compound, system, method, remark, net Ni growth per cycle (100 °C) [atoms/nm²], net Ni growth per cycle (200 °C) [atoms/nm²], net Ni growth per cycle (300 °C) [atoms/nm²], net Ni growth per cycle (400 °C) [atoms/nm²]
"thermal ALD of Ni on Ni(111) from Ni(acac)2, then CH3OH", "doses: 10 Pa for 2 s then 100 Pa for 10 s, with 5 s purges, acac: acetylacetonate", a mean-field microkinetic model on rev-vdW-DF2 (worse than guessing on published processes), "this model missed its lab check; may miss an oxide, with no Hubbard U; the model has no sink for the precursor's carbon, so any that stays limits growth; no growth of Ni, with solid C favoured; that may be false, as this functional puts deposition too far uphill", 0.00, 0.00, 0.00, 0.00